DFT results

crystal & symmetry & method & volume per atom [Å³ per atom] \\
\hline
PtCu8 & P-3m1 & r2SCAN & 12.0 \\